Computed values

According to DFT (PBEsol), trigonal ordered Ba0.5Sr0.5ZnSn (space group #164) (remark: doubtful) has a ρ(300 K) of 103.9 μΩ cm.